DFT results

## a bilayer of GaSe-type Ga2SSe (Se-Ga-Ga-S from the bottom) on GaSe in AbbA BccB stacking, sites lettered from the bottom, anions in capitals, strained to a common lattice
optB86b-vdW results
remark: not checked against measurements
calculated band gap: 1.56 eV

## AbC BcA parallel bilayer of CdI<sub>2</sub>-structured CaCl<sub>2</sub>, stacking sequence read from the bottom up, capital letters denote anions
rev-vdW-DF2 results
remark: not checked against measurements
calculated band gap: 5.43 eV

## polar orthorhombic Pca21 phase of HfO<sub>2</sub> with selenium on 3.12% of the anion sites, unstrained Hf<sub>32</sub>O<sub>62</sub>Se<sub>2</sub> supercell
PBEsol results
remark: not checked against measurements
calculated band gap (counting any defect levels): 2.32 eV

## polar orthorhombic (Pca21) Hf0.5Zr0.5O2 with Mg on 3.12% of the cation sites, compensating vacancies on 1.56% of the O sites and uncompensated vacancies on 1.56% of the O sites, stress-free, one quasi-random Zr16Hf15MgO62 cell, uniform polarization reversal through the tetragonal structure
HSE06 on r²SCAN+rVV10 geometries results
calculated band gap (at the transition state): 2.32 eV

## a bilayer of PtSSe (S-Pt-Se from the bottom) on PtSSe (Se-Pt-S from the bottom) in AcB AcB stacking, sites lettered from the bottom, anions in capitals
HSE06 on r²SCAN+rVV10 geometries results
remark: not checked against measurements
calculated band gap: 1.20 eV

## Ba-doped monoclinic Hf<sub>0.75</sub>Zr<sub>0.25</sub>O<sub>2</sub> (P21/c) with Ba on 6.25% of cation sites and charge-compensating vacancies on 3.12% of O sites, stress-free, Hf<sub>23</sub>Zr<sub>7</sub>Ba<sub>2</sub>O<sub>62</sub> SQS supercell, one configuration
HSE06 on r²SCAN+rVV10 geometries results
remark: not checked against measurements
calculated band gap (counting any defect levels): 5.44 eV

## polar orthorhombic Pca21 phase of ZrO<sub>2</sub> in which aluminum replaces 12.5% of the cations, filling consecutive cation planes normal to c one at a time, and 3.12% of the oxygen atoms are removed for charge balance, unstrained Zr<sub>28</sub>Al<sub>4</sub>O<sub>62</sub> supercell
HSE06 results
remark: not checked against measurements; the polar phase is strongly distorted
calculated band gap (counting any defect levels): 5.32 eV

## P42/nmc tetragonal Hf<sub>0.5</sub>Zr<sub>0.5</sub>O<sub>2</sub>:N (3.12% of anion sites) with charge-compensating V_O (1.56% of O sites), in-plane lattice fixed to the polar phase's (001) plane at -2% biaxial strain, most stable orientation of this phase, one Hf<sub>16</sub>Zr<sub>16</sub>O<sub>61</sub>N<sub>2</sub> special quasirandom structure
r2SCAN results
remark: not checked against measurements; the tetragonal cell has distorted in this method
calculated band gap (counting any defect levels): 4.06 eV